intermetallic VCrMn$_{2}$ [P4/mmm] / DFT-r2SCAN / wavelength of the reflectance dip 420 nm / reflectance at the dip minimum 45 %